single Co adatom on the Cu(111) surface whose outermost layer is one-quarter Bi by r2SCAN+rVV10 (remark: the added element's arrangement is assumed) → distance to the nearest Cu atom (at its lowest site) 2.41 Å, height above the clean surface's outermost atom (at its lowest site) 0.84 Å, Bader charge (at its lowest site) 0.20 e, magnitude of its Hirshfeld spin moment (at its lowest site) 2.06 μB